- an O vacancy near the interface of orthorhombic HfO2(100) on amorphous SiO2, 0.7 Å into the orthorhombic HfO2 from interface 1: HISS (remark: one site in one model; a lower state of another sort isn't counted; the same calculation in HSE06 missed its lab check) transition level above valence band of orthorhombic HfO2 (+2/+1) 5.06 eV